Formula  Symmetry  Theory  Result
SrLa3Rh  P63/mmc  DFT (r2SCAN)  Fermi-level DOS projected onto Sr 4d orbitals (per eV per Sr atom) 0.75; Fermi-level DOS projected onto La 5d orbitals (per eV per La atom) 1.16; Fermi-level DOS projected onto La 4f orbitals (per eV per La atom) 0.10; Fermi-level DOS projected onto Rh 4d orbitals (per eV per Rh atom) 0.23
Mg4Ag5Al  P4/mmm  DFT (r2SCAN)  Fermi-level DOS projected onto Ag 4d orbitals (per eV per Ag atom) 0.029; Fermi-level DOS projected onto Al 3p orbitals (per eV per Al atom) 0.31
HfTi5  P-62m  DFT (r2SCAN)  Fermi-level DOS projected onto Hf 5d orbitals (per eV per Hf atom) 0.42; Fermi-level DOS projected onto Ti 3d orbitals (per eV per Ti atom) 0.88
Hf2Rh5Au  Pbam  DFT (r2SCAN)  Fermi-level DOS projected onto Hf 5d orbitals (per eV per Hf atom) 0.30; Fermi-level DOS projected onto Rh 4d orbitals (per eV per Rh atom) 0.80; Fermi-level DOS projected onto Au 5d orbitals (per eV per Au atom) 0.20
FeSe2F2  Cmmm  r2SCAN+rVV10  Fermi-level DOS projected onto Fe 3d orbitals (per eV per Fe atom) 0.98; Fermi-level DOS projected onto Se 4p orbitals (per eV per Se atom) 0.56; Fermi-level DOS projected onto F 2p orbitals (per eV per F atom) 0.018
Ca4NiZn3  Pmm2  DFT (r2SCAN)  Fermi-level DOS projected onto Ca 3d orbitals (per eV per Ca atom) 0.59; Fermi-level DOS projected onto Ni 3d orbitals (per eV per Ni atom) 0.44; Fermi-level DOS projected onto Zn 3d orbitals (per eV per Zn atom) 0.007
TmCoIn5  P4/mmm  DFT (r2SCAN)  Fermi-level DOS projected onto Tm 5d orbitals (per eV per Tm atom) 0.38; Fermi-level DOS projected onto Co 3d orbitals (per eV per Co atom) 0.74; Fermi-level DOS projected onto In 5s orbitals (per eV per In atom) 0.037; Fermi-level DOS projected onto In 5p orbitals (per eV per In atom) 0.19
Sr4Pt2Bi5  P2/m  r2SCAN+rVV10  Fermi-level DOS projected onto Sr 4d orbitals (per eV per Sr atom) 0.22; Fermi-level DOS projected onto Pt 5d orbitals (per eV per Pt atom) 0.31; Fermi-level DOS projected onto Bi 6s orbitals (per eV per Bi atom) 0.028; Fermi-level DOS projected onto Bi 6p orbitals (per eV per Bi atom) 0.47
BaAg4In4  P42/nmc  DFT (r2SCAN)  Fermi-level DOS projected onto Ba 5d orbitals (per eV per Ba atom) 0.66; Fermi-level DOS projected onto Ag 4d orbitals (per eV per Ag atom) 0.053; Fermi-level DOS projected onto In 5s orbitals (per eV per In atom) 0.090; Fermi-level DOS projected onto In 5p orbitals (per eV per In atom) 0.50
BaSrRhP  Amm2  r2SCAN+rVV10  Fermi-level DOS projected onto Ba 5d orbitals (per eV per Ba atom) 0.14; Fermi-level DOS projected onto Sr 4d orbitals (per eV per Sr atom) 0.073; Fermi-level DOS projected onto Rh 4d orbitals (per eV per Rh atom) 0.18; Fermi-level DOS projected onto P 3p orbitals (per eV per P atom) 0.091
ZrNi2Pt  Cmcm  DFT (r2SCAN)  Fermi-level DOS projected onto Zr 4d orbitals (per eV per Zr atom) 0.13; Fermi-level DOS projected onto Ni 3d orbitals (per eV per Ni atom) 0.28; Fermi-level DOS projected onto Pt 5d orbitals (per eV per Pt atom) 0.12
NiRh4Ir4  I4/mmm  DFT (r2SCAN)  Fermi-level DOS projected onto Ni 3d orbitals (per eV per Ni atom) 1.10; Fermi-level DOS projected onto Rh 4d orbitals (per eV per Rh atom) 1.16; Fermi-level DOS projected onto Ir 5d orbitals (per eV per Ir atom) 1.08
TiCuBi  Pmma  r2SCAN+rVV10  Fermi-level DOS projected onto Ti 3d orbitals (per eV per Ti atom) 0.97; Fermi-level DOS projected onto Cu 3d orbitals (per eV per Cu atom) 0.13; Fermi-level DOS projected onto Bi 6s orbitals (per eV per Bi atom) 0.027; Fermi-level DOS projected onto Bi 6p orbitals (per eV per Bi atom) 0.31
Sc6P2Te3S  C2/m  DFT (r2SCAN)  Fermi-level DOS projected onto Sc 3d orbitals (per eV per Sc atom) 0.82; Fermi-level DOS projected onto P 3p orbitals (per eV per P atom) 0.057; Fermi-level DOS projected onto Te 5s orbitals (per eV per Te atom) 0.006; Fermi-level DOS projected onto Te 5p orbitals (per eV per Te atom) 0.087; Fermi-level DOS projected onto S 3p orbitals (per eV per S atom) 0.034
PuPd6Au  P4/mmm  DFT (r2SCAN)  Fermi-level DOS projected onto Pu 6d orbitals (per eV per Pu atom) 0.26; Fermi-level DOS projected onto Pu 5f orbitals (per eV per Pu atom) 0.35; Fermi-level DOS projected onto Pd 4d orbitals (per eV per Pd atom) 0.23; Fermi-level DOS projected onto Au 5d orbitals (per eV per Au atom) 0.14
Y3Pd7P4  C2/m  DFT (r2SCAN)  Fermi-level DOS projected onto Y 4d orbitals (per eV per Y atom) 0.43; Fermi-level DOS projected onto Pd 4d orbitals (per eV per Pd atom) 0.50; Fermi-level DOS projected onto P 3p orbitals (per eV per P atom) 0.63
Y3Ru2Rh  P4/mmm  DFT (r2SCAN)  Fermi-level DOS projected onto Y 4d orbitals (per eV per Y atom) 0.35; Fermi-level DOS projected onto Ru 4d orbitals (per eV per Ru atom) 0.47; Fermi-level DOS projected onto Rh 4d orbitals (per eV per Rh atom) 0.34
SrCa2Zn2Ga2  R-3m  DFT (r2SCAN)  Fermi-level DOS projected onto Sr 4d orbitals (per eV per Sr atom) 0.38; Fermi-level DOS projected onto Ca 3d orbitals (per eV per Ca atom) 0.47; Fermi-level DOS projected onto Zn 3d orbitals (per eV per Zn atom) 0.010; Fermi-level DOS projected onto Ga 4s orbitals (per eV per Ga atom) 0.008; Fermi-level DOS projected onto Ga 4p orbitals (per eV per Ga atom) 0.43
La2Cu5Si3  Ibam  DFT (r2SCAN)  Fermi-level DOS projected onto La 5d orbitals (per eV per La atom) 0.90; Fermi-level DOS projected onto La 4f orbitals (per eV per La atom) 0.091; Fermi-level DOS projected onto Cu 3d orbitals (per eV per Cu atom) 0.16; Fermi-level DOS projected onto Si 3p orbitals (per eV per Si atom) 0.48
ZrFe5Ga7  Imm2  DFT (r2SCAN)  Fermi-level DOS projected onto Zr 4d orbitals (per eV per Zr atom) 0.84; Fermi-level DOS projected onto Fe 3d orbitals (per eV per Fe atom) 0.65; Fermi-level DOS projected onto Ga 4s orbitals (per eV per Ga atom) 0.034; Fermi-level DOS projected onto Ga 4p orbitals (per eV per Ga atom) 0.16
YMgNi  P-62m  DFT (r2SCAN)  Fermi-level DOS projected onto Y 4d orbitals (per eV per Y atom) 1.32; Fermi-level DOS projected onto Ni 3d orbitals (per eV per Ni atom) 0.45
ScNi2Zn3  P6/mmm  DFT (r2SCAN)  Fermi-level DOS projected onto Sc 3d orbitals (per eV per Sc atom) 1.08; Fermi-level DOS projected onto Ni 3d orbitals (per eV per Ni atom) 0.48; Fermi-level DOS projected onto Zn 3d orbitals (per eV per Zn atom) 0.016
W3FeB4  Pmm2  DFT (r2SCAN)  Fermi-level DOS projected onto W 5d orbitals (per eV per W atom) 0.32; Fermi-level DOS projected onto Fe 3d orbitals (per eV per Fe atom) 0.72; Fermi-level DOS projected onto B 2p orbitals (per eV per B atom) 0.057
Ag8Ga2Al  C2/m  DFT (r2SCAN)  Fermi-level DOS projected onto Ag 4d orbitals (per eV per Ag atom) 0.052; Fermi-level DOS projected onto Ga 4s orbitals (per eV per Ga atom) 0.087; Fermi-level DOS projected onto Ga 4p orbitals (per eV per Ga atom) 0.46; Fermi-level DOS projected onto Al 3p orbitals (per eV per Al atom) 0.54